## β-gallia, Zn replacing Ga, on the Ga site with 4 O neighbours at a mean 1.84 Å, net spin 2 μB at charge +1 and 1 μB at charge 0, in a metastable form at charge 0
DD-r2SCAN results
remark: such barriers missed their lab check, and real ones can be far lower
activation barrier for capture of an electron at charge +1, Marcus model: 1.48 eV

## 4H-carborundum [No. 186], Cl replacing C next to As replacing Si, on the hexagonal site of Si and the quasi-cubic site of C, net spin 0 μB at charge +2 and 1 μB at charge +1, in a metastable form at charge +1
HISS results
remark: other motions may carry the capture; the carrier moves to other atoms on the way, and a lower barrier may exist; such barriers missed their lab check, and real ones can be far lower
activation barrier for capture of an electron at charge +2, Marcus model: 0.03 eV

## diamond cubic Si [Fd-3m], Al on Si's site next to Pt on Si's site, net spin 1 μB at charge 0 and 0 μB at charge -1
DD-r2SCAN results
remark: the spin is unsure; such barriers missed their lab check, and real ones can be far lower
activation barrier for capture of an electron at charge 0, Marcus model: 0.19 eV
Marcus barrier for valence-band hole capture by the -1 charge state: 0.40 eV